Calculated properties

DFT (r2SCAN) predicts that EuOs2Ge2 (I4/mmm) has a ΔH_f of -0.34 eV/atom. r²SCAN+U gives Fe4SiO5(PO4)F (Pmn2_1) a ΔH_f of -2.20 eV/atom. vdW-DF-cx predicts that AgInP2Se6 (R3) has a ΔH_f of -0.20 eV/atom. r²SCAN+U predicts that AgFe2OF5 (Imma) has a ΔH_f of -2.07 eV/atom. hybrid DFT (HSE06) gives CsIF4 (I4/mcm) a ΔH_f of -1.96 eV/atom. hybrid DFT (HSE06) gives Li2Mg(CO3)2 (C2/m) a ΔH_f of -2.01 eV/atom. DFT (r2SCAN) predicts that Ta2ReRu (Fm-3m) has a ΔH_f of -0.44 eV/atom. DFT-PBE gives KBa (P-6m2) a ΔH_f of 0.09 eV/atom.